Calculated properties

Calculations on Ba3MgTa2O9 (P-3m1) (on the r2SCAN structure) with G₀W₀@HSE06 yield a theoretical E_gap of 5.77 eV.